Simulation summary

rhombohedral Cu4Ag2Pt(11-20) slab [R3m], film thickness 6.8 Å by rev-vdW-DF2 (remark: doubtful: it includes the strain energy of another functional's geometry) → surface energy σ 1.56 J/m²
cubic RuTaLiSi(110) slab [F-43m], film thickness 14.8 Å by vdW-DF-cx (remark: doubtful: it includes the strain energy of another functional's geometry) → surface energy σ 2.55 J/m²
trigonal beryllium selenide [P-3m1], substitutional arsenic on the selenium site (As(Se)), sublattice concentration 1/18 by HSE06+D3(BJ) (remark: doubtful: it includes the strain energy of another functional's geometry) → substitutional energy 3.05 eV
trigonal W2InRbO8 [P-3m1], substitutional tantalum on the tungsten site (Ta(W)), sublattice concentration 1/6 by BEEF-vdW → calculated largest spacing between adjacent energy levels near the Fermi level 4.622 eV, calculated ε(lowest unoccupied) − ε(highest occupied) 0.000 eV
UB2C [Pmma], (001) surface, 12.2 Å film by r2SCAN+D4 → surface energy σ 3.43 J/m²
Pt4NiCuAl9 [Cm], neutral Pt vacancy (site 1 of 4), 45-atom cell, from the pure elements by DFT-r2SCAN (remark: doubtful) → energy of formation 2.63 eV
tetragonal AgTeCl2F4 [I4/mmm] by DFT-r2SCAN → density of states within about 0.4 eV of the Fermi energy 0.159 states/eV per atom
HgZn3S4 [P3m1], (11-20) surface, 9.6 Å film by DFT (LDA) (remark: doubtful: it includes the strain energy of another functional's geometry) → surface energy σ 0.47 J/m²
tetragonal Sn2CuPdLa(100) slab [P4/nmm], film thickness 9.0 Å by MACE-MPA-0 (machine-learned potential) → surface energy σ 0.85 J/m²
monoclinic Al5GaN5As [Cm] by DFT-r2SCAN → a-axis length 11.93 angstrom, b 3.269 angstrom, c-axis length 7.795 angstrom, D_calc 3.970 g cm⁻³, average nearest-neighbor distance 1.937 angstrom, average bond length from Ga to its 4 closest atoms 2.047 angstrom
Ba3MnN3 [P63/m], (0001) surface, 10.9 Å film by DFT-r2SCAN (remark: doubtful) → magnetic moment per atom 0.14 μB per atom
tetragonal Ag2MgGeS4 [I-4], substitutional tin on the germanium site (Sn(Ge)), sublattice concentration 1/5 by DFT-PBEsol → calculated largest spacing between adjacent energy levels near the Fermi level 1.012 eV, calculated ε(lowest unoccupied) − ε(highest occupied) 1.012 eV
CoNiInSb [P21] by DFT-HSE06 → calculated band-gap energy 0.00 eV
ScNi4Cu [F-43m], neutral Ni vacancy, 24-atom cell by DFT-PBEsol → density of states within about 0.4 eV of the Fermi energy 0.999 states/eV per atom, spin polarization near the Fermi level -12.56 %, total magnetization of the cell 2.437 Bohr magnetons, largest on-site spin moment 0.222 Bohr magnetons
trigonal palladium silicide [P31m] by revTPSS → density of states within about 0.4 eV of the Fermi energy 0.225 states/eV per atom
tetragonal PdSrSb [I41md], neutral antimony vacancy (V(Sb)), cell size N_atoms = 30 by DFT-r2SCAN → density of states within about 0.4 eV of the Fermi energy 0.438 states/eV per atom